ωB97X-D3(BJ) run on the gas-phase insertion ScCl3 + SiCl2 → Sc(SiCl3)Cl2 finished: Hirshfeld charge on the Sc in the product = 0.49 e, Hirshfeld charge on the Si in the product = 0.21 e
ωB97X-D3(BJ) run on gas-phase insertion pathway from ScCl3 + SiH2 to Sc(SiH2Cl)Cl2 (remark: the bond is only partly broken in the product) finished: Hirshfeld charge on the Sc in the product = 0.49 e, Hirshfeld charge on the Si in the product = 0.17 e